Boltzmann equation in r²SCAN run on trigonal Hf2N2Se (P-3m1) finished: fraction of the phonon thermal conductivity carried by interband tunneling at 300 K (r2SCAN BTE) = 0.49 %, r2SCAN anisotropy ratio (max/min) of the lattice thermal conductivity κL at 300 K = 2.44, minimum over directions of the r2SCAN lattice thermal conductivity (LTC) at 300 K = 7.74 W m⁻¹ K⁻¹, mean phonon Γ/ω (r2SCAN, 300 K) = 0.7 %, Tr(κL)/3 at 300 K from DFT (r2SCAN) and the Boltzmann transport equation = 15.18 W m⁻¹ K⁻¹
r²SCAN+rVV10 run on tetragonal ScHfSb (P4/nmm) finished: volume = 22.6 A^3/atom